First-principles data

With r2SCAN, we obtain for tetragonal CuGaCl₄ (P-42c, tetragonal) a maximum thickness-shear electromechanical coupling coefficient k² of 1.8 %, a maximum effective transverse piezoelectric coefficient e_31,f of 0.09 C/m2 and a highest piezoelectric harvester figure of merit of 0.17 GPa. With r2SCAN, we obtain for ferroelectric orthorhombic HfO₂ a maximum thickness-shear electromechanical coupling coefficient k² of 1.9 %, a maximum effective transverse piezoelectric coefficient e_31,f of 1.47 C/m2 and a highest piezoelectric harvester figure of merit of 10.9 GPa. Calculations on tetragonal Sr₄GeTe₅ (I4, tetragonal) with r²SCAN+rVV10 and r²SCAN yield a maximum thickness-shear electromechanical coupling coefficient k² of 8.6 %, a maximum effective transverse piezoelectric coefficient e_31,f of 0.95 C/m2 and a highest piezoelectric harvester figure of merit of 2.7 GPa. With r2SCAN, we obtain for GaAlP2 (I-42d) a maximum thickness-shear electromechanical coupling coefficient k² of 0.1 %, a maximum effective transverse piezoelectric coefficient e_31,f of 0.07 C/m2 and a highest piezoelectric harvester figure of merit of 0 GPa.